DFT results

Task: estimate the harmonic transition-state theory on RPBE//rev-vdW-DF2 result for the reaction Co(acac)3* → Co(acac)2* + acac* on Si-terminated CoSi2(111) precovered with 5.4 Cl per nm² (1.49 nm² cell, acac: acetylacetonate) (remark: the barrier may be far too high, as the path may not begin at the reactant's lowest pose; a lower path may have been missed; DFT didn't follow the whole path; may be too fast, as any rise to the separated fragments isn't counted; the reactant is unbound in this method, so this means little).
Answer: log10 of the forward rate constant in s⁻¹ (200 °C) 10.8, log10 of the forward rate constant in s⁻¹ (300 °C) 11.4 and log10 of the forward rate constant in s⁻¹ (400 °C) 11.8

Q: What does harmonic transition-state theory on rev-vdW-DF2 give for the elementary step CF₂C(O)CC(CF₃)O* → CF₃C(O)CC(CF)O* + F* on the Al/Cu-terminated θ-CuAl₂(101) surface (remark: this method missed its lab check on barriers; the surface itself rearranges)?
A: The log10 of the forward rate constant in s⁻¹ (200 °C) is 7.8, the log10 of the forward rate constant in s⁻¹ (300 °C) is 8.7, the log10 of the forward rate constant in s⁻¹ (400 °C) is 9.3 and the log10 of the backward rate constant in s⁻¹ (300 °C, per site at unit coverages) is -4.2.

Q: What does harmonic transition-state theory on rev-vdW-DF2 give for the reaction Al(CH3O)I* → Al(CH3O)* + I* on Al-terminated D023-ZrAl3(110) (remark: this method missed its lab check on barriers)?
A: The log10 of the forward rate constant in s⁻¹ (200 °C) is 7.8, the log10 of the forward rate constant in s⁻¹ (300 °C) is 8.6, the log10 of the forward rate constant in s⁻¹ (400 °C) is 9.2 and the log10 of the backward rate constant in s⁻¹ (300 °C, per site at unit coverages) is 11.6.

Task: estimate the harmonic transition-state theory on RPBE//rev-vdW-DF2 result for the reaction Mo(N(CH3)2)3(NH)* → Mo(N(CH3)2)2(NH)* + N(CH3)2* on Mo/N-terminated β-Mo2N(001).
Answer: log10 of the forward rate constant in s⁻¹ (200 °C) 6.5, log10 of the forward rate constant in s⁻¹ (300 °C) 7.8, log10 of the forward rate constant in s⁻¹ (400 °C) 8.7 and log10 of the backward rate constant in s⁻¹ (300 °C, per site at unit coverages) 10.8

Q: What does harmonic transition-state theory on RPBE//rev-vdW-DF2 give for the reaction (CH3)2NNH2* → N(CH3)2* + NH2* on Mo(110) precovered with 10.7 CO per nm² (1.12 nm² cell) (remark: may be too fast, as any rise to the separated fragments isn't counted; the reactant is unbound in this method, so this means little)?
A: The log10 of the forward rate constant in s⁻¹ (200 °C) is 4.1, the log10 of the forward rate constant in s⁻¹ (300 °C) is 5.8 and the log10 of the forward rate constant in s⁻¹ (400 °C) is 7.0.

Q: What does harmonic transition-state theory on r2SCAN+rVV10//rev-vdW-DF2 give for COH(a) → OH(a) + C(a) on the iridium (100) surface (remark: the same calculation in rev-vdW-DF2 missed its lab check on barriers)?
A: The log10 of the forward rate constant in s⁻¹ (200 °C) is -2.3, the log10 of the forward rate constant in s⁻¹ (300 °C) is 0.2, the log10 of the forward rate constant in s⁻¹ (400 °C) is 2.0 and the log10 of the backward rate constant in s⁻¹ (300 °C, per site at unit coverages) is -1.8.

Q: What does harmonic transition-state theory on rev-vdW-DF2 give for the surface reaction H₂O* → OH* + H* over Ru(0001) in the presence of 2.5 adsorbed acac groups per nm² (1.59 nm² cell, acac: acetylacetonate) (remark: this method missed its lab check on clean surfaces' barriers)?
A: The log10 of the forward rate constant in s⁻¹ (200 °C) is 2.0, the log10 of the forward rate constant in s⁻¹ (300 °C) is 4.0, the log10 of the forward rate constant in s⁻¹ (400 °C) is 5.4 and the log10 of the backward rate constant in s⁻¹ (300 °C, per site at unit coverages) is 2.9.

Task: estimate the harmonic transition-state theory on RPBE//rev-vdW-DF2 result for the reaction CHNH* → HCN* + H* on Pt(111).
Answer: log10 of the forward rate constant in s⁻¹ (200 °C) 0.3, log10 of the forward rate constant in s⁻¹ (300 °C) 2.5, log10 of the forward rate constant in s⁻¹ (400 °C) 4.1 and log10 of the backward rate constant in s⁻¹ (300 °C, per site at unit coverages) 5.0

Q: What does harmonic transition-state theory on r2SCAN+rVV10//rev-vdW-DF2 give for the reaction Ni(CO)4* → Ni(CO)3* + CO* on Ni-terminated δ-Ni2Si(100) (axes b < a < c) precovered with 7.6 H per nm² (1.05 nm² cell) (remark: the same calculation in rev-vdW-DF2 missed its lab check on clean surfaces' barriers; the layer rearranges into a higher form than its reference, and a lower one may exist; an adsorbed state may be short-lived; it may split as it lands; the barrier may be too high, as the path starts above the reactants' lowest state; may be too fast, as any rise to the separated fragments isn't counted)?
A: The log10 of the forward rate constant in s⁻¹ (200 °C) is 7.5, the log10 of the forward rate constant in s⁻¹ (300 °C) is 8.3 and the log10 of the forward rate constant in s⁻¹ (400 °C) is 8.9.

Task: estimate the harmonic transition-state theory on optB88-vdW//rev-vdW-DF2 result for the reaction Si3H8* → SiH3SiH2SiH2* + H* on Si-terminated C54-TiSi2(111) precovered with 4.4 CH3CH(CH3)O per nm² (1.36 nm² cell) (remark: the same calculation in rev-vdW-DF2 missed its lab check on clean surfaces' barriers; the surface itself rearranges; the layer rearranges into a lower form than its reference; an adsorbed state may be short-lived; it may split as it lands; the layer has a lower arrangement that the search missed; the saddle has no imaginary mode on a rigid slab; counts from the reactant's rearranged layer; the top may be too high, as its layer is in a higher form than the reactant's; the search may have missed a lower arrangement of the layer; the barrier may be too low, as DFT didn't follow the whole path).
Answer: log10 of the forward rate constant in s⁻¹ (200 °C) -14.1, log10 of the forward rate constant in s⁻¹ (300 °C) -10.1 and log10 of the forward rate constant in s⁻¹ (400 °C) -7.3

Task: estimate the harmonic transition-state theory on optB88-vdW//rev-vdW-DF2 result for Si₂H₆* → SiH₃SiH₂* + H* on the Si-terminated tetragonal MoSi₂(112) surface with 4.0 PF₃/nm² preadsorbed (1.24 nm² cell) (remark: the same calculation in rev-vdW-DF2 missed its lab check on clean surfaces' barriers; the surface itself rearranges; the layer rearranges into a lower form than its reference; an adsorbed state may be short-lived; the layer has a lower arrangement that the search missed; counts from the reactant's rearranged layer; the top may be too high, as its layer is in a higher form than the reactant's; the search may have missed a lower arrangement of the layer).
Answer: log10 of the forward rate constant in s⁻¹ (200 °C) 6.3, log10 of the forward rate constant in s⁻¹ (300 °C) 7.3 and log10 of the forward rate constant in s⁻¹ (400 °C) 7.9

Q: What does harmonic transition-state theory on r2SCAN+rVV10//rev-vdW-DF2 give for the reaction Rh(CH2CHCHCH2)(Cp)* → Rh(Cp)* + CH2CHCHCH2* on Rh(111) precovered with 7.6 CO per nm² (1.57 nm² cell) (remark: the same calculation in rev-vdW-DF2 missed its lab check on clean surfaces' barriers; an adsorbate's ring lies on the surface, and has nearly left its metal; a lower path may have been missed; DFT didn't follow the whole path; the slab's lower magnetic state isn't used; may be too fast, as any rise to the separated fragments isn't counted)?
A: The log10 of the forward rate constant in s⁻¹ (200 °C) is 1.0, the log10 of the forward rate constant in s⁻¹ (300 °C) is 3.0 and the log10 of the forward rate constant in s⁻¹ (400 °C) is 4.5.

Task: estimate the harmonic transition-state theory on r2SCAN+rVV10//rev-vdW-DF2 result for the reaction Hf(cyclo[C(CH2)CHCHCHCH])* → Hf* + cyclo[C(CH2)CHCHCHCH]* on Hf/N-terminated HfN(100) (remark: the same calculation in rev-vdW-DF2 missed its lab check on barriers; DFT didn't follow the whole path).
Answer: log10 of the forward rate constant in s⁻¹ (200 °C) -3.8, log10 of the forward rate constant in s⁻¹ (300 °C) -0.9, log10 of the forward rate constant in s⁻¹ (400 °C) 1.2 and log10 of the backward rate constant in s⁻¹ (300 °C, per site at unit coverages) 7.0

Q: What does harmonic transition-state theory on RPBE//rev-vdW-DF2 give for the reaction Ni(tmeda)Cl2* + Al* → Ni(tmeda)Cl* + AlCl* on Al-terminated NiAl(100) (tmeda: tetramethylethylenediamine) (remark: the barrier may be too low, as DFT didn't follow the whole path; the barrier may be far too high, as the path may not begin at the reactant's lowest pose)?
A: The log10 of the forward rate constant in s⁻¹ (200 °C, per site at unit coverages) is 6.9, the log10 of the forward rate constant in s⁻¹ (300 °C, per site at unit coverages) is 8.2, the log10 of the forward rate constant in s⁻¹ (400 °C, per site at unit coverages) is 9.1 and the log10 of the backward rate constant in s⁻¹ (300 °C, per site at unit coverages) is 4.4.

Q: What does harmonic transition-state theory on RPBE//rev-vdW-DF2 give for the reaction RuCp2* → Ru(Cp)* + (Cp)* on Al-terminated RuAl(100) precovered with 2.5 (Cp) per nm² (1.61 nm² cell) (remark: only an estimate, as no saddle converged; may be too fast, as any rise to the separated fragments isn't counted; the reactant is unbound in this method, so this means little)?
A: The log10 of the forward rate constant in s⁻¹ (200 °C) is -24.1, the log10 of the forward rate constant in s⁻¹ (300 °C) is -17.8 and the log10 of the forward rate constant in s⁻¹ (400 °C) is -13.4.